DFT results

Formula; Space group; Functional; Total magnetic moment per atom [μB per atom]
Hf3ON; Fddd; PBEsol; 0.00
Li2Y4Sc2N7; R-3m; r2SCAN; 0.00
ZnTiN2; P-4m2; r2SCAN; 0.00
Zr5CoSb3; P63/mcm; PBEsol; 0.00
LaAl2N3; Cmc21; r²SCAN+rVV10; 0.00
YMg3N3; P63/mmc; r2SCAN; 0.00
TiTaO4; C2; r²SCAN+U; 0.00
LiAgGa2Se4; I-4; HSE06+D3; 0.00
RhTa5O14; P-1; r²SCAN+rVV10; 0.00
gamma-MnSe; -; r2SCAN; 0.00
Ti2Nb3W5Si8N22; P3m1; r2SCAN; 0.00
Hg2WO4; C2/c; HSE06; 0.00